Computed values

- monoclinic HfO2 in P21/c, Mg on Hf's site next to interstitial Li, charge 0, spin 1/2, about C1 symmetry, nucleus: Hf with 7 O at 2.03 to 2.23 Å, 2.18 Å from the atom with the most spin: HSE (remark: this charge is never the stable one; the isotropic part lacks core polarization) smallest-magnitude principal value of the ¹⁷⁷Hf hyperfine tensor -16.0 MHz, intermediate-magnitude principal value of the ¹⁷⁷Hf hyperfine tensor -16.8 MHz, largest-magnitude principal value of the ¹⁷⁷Hf hyperfine tensor -18.7 MHz